Simulation summary

## Sc3HfZr2Ru3Ir3 in Imm2
PET-OMat-S (machine-learned potential) results
bulk modulus: 173 GPa

## tetragonal SnCo4Sc5 in P4/mmm
MACE-MPA-0 (machine-learned potential) results
lowest optical phonon at the zone centre (negative if imaginary): 50.36 cm⁻¹

## monoclinic CuNaRbP in P21/m
r2SCANh results
calculated band gap: 1.62 eV

## Sb4STe5, sheet
TASK results
remark: doubtful
ionization potential: 4.81 eV

## TaNbO5 in P21/m, (010) surface, 5.7 Å film
HSE06@PBE results
electron affinity: 3.10 eV

## BiSbAs2 in R3m, Mg substituting for Sb, 1 in 7
r2SCAN+D3(BJ) results
density of states within about 0.4 eV of the Fermi level: 0.147 states/eV per atom

## BaAg2Bi2 in P4/nmm, (100) surface, 7.4 Å film
PBEsol results
work function: 3.96 eV

## monoclinic Sn3Ge7Si2 in Cm, neutral vacancy on the Ge sublattice (VGe) (site 2 of 7), 36-atom supercell, referenced to the pure elements
HSE06 results
remark: doubtful: it includes the strain energy of another functional's geometry
defect formation energy: 2.13 eV

## triclinic Pt3Mg5 in P-1, neutral vacancy on the Mg sublattice (VMg) (site 2 of 3), supercell of 32 atoms, under platinum-rich conditions
PBEsol results
defect formation energy: 1.17 eV

## monoclinic Nb2PdS4Se2 in C2/m, 2D sheet, 2 monolayers
r2SCAN+D3(BJ) results
mean distance to the nearest neighbour: 2.426 Å
height between the outermost atoms: 9.496 Å
mean spacing of the layers: 5.969 Å

## monoclinic SnLi2S3 in C2/c, neutral S interstitial (S(i)), 24-atom supercell, referenced to the pure elements
r2SCAN results
defect formation energy: 1.26 eV

## MgSnPAs in Cc, (010) surface, 12.7 Å film
HSE06 results
electron affinity: 4.10 eV